DFT results

WC gives Cu2CdSiSe3Te (Cm) a computed band gap of 0.29 eV.
HSE gives YHf2Al6 (P6/mmm) a formation energy of -0.43 eV per atom.
PET-OMAD-S (machine-learned potential) gives Cd4S2SeTe (R3m) (+0.75% uniaxial strain along [1-100]) a lowest optical phonon at the zone centre (negative if imaginary) of 24.62 cm⁻¹.
r²SCAN gives W2CrSe4Te2 (P3m1) (uniaxial strain ε = -3.6% along [0001]) (remark: not the ground state; doubtful) a computed smallest direct gap of 0.718 eV.
r²SCAN gives Ag3Zn (Pm-3m) a density of 9.789 g/cm³, a mean distance to the nearest neighbour of 2.857 Å, a lattice constant a of 4.041 Å and a mean distance from the Zn site to its 12 nearest neighbours of 2.857 Å.
PET-OMat-S (machine-learned potential) predicts that In7As5Sb2 (I-4m2) has a shear modulus (Hill average) of 22.10 GPa, a Young's modulus (Hill average) of 56.79 GPa, an elastic constant C11 of 77.28 GPa, an elastic constant C12 of 19.64 GPa, an elastic constant C13 of 34.67 GPa and an elastic constant C33 of 63.11 GPa.
PET-OMat-S+D3(BJ) (machine-learned potential) gives BN (F-43m) (-0.5% uniaxial strain along [111]) an energy relative to the unstrained cell of 0.539 meV/atom and a uniaxial stress, positive in tension of -5.377 GPa.
r2SCAN+D3(BJ) gives ordered HgS0.25Te0.75 (P3m1) a volume of 32.5 Å³ per atom.